According to DFT (r2SCAN), an oxygen–sulfur defect pair (O_i–S_O) in monoclinic HfO2 (P21/c) (remark: S_O–O_i(0) has rearranged away from the named sites) has a metastable transition level above valence band (+1/0) of 1.61 eV and a metastable transition level above valence band (0/-1) of 2.87 eV.